First-principles data

## Mg4TiPt5 in P4/mmm, (110) surface, 8.3 Å film
PBEsol results
mean density of states in a window of roughly ±0.2 eV centred on E_F: 0.505 states/eV per atom